molybdenum dinitride (P6_3/mmc, no. 194), +0.8% uniaxial strain parallel to [1-100] by DFT (r2SCAN) → mean transverse strain -0.175 %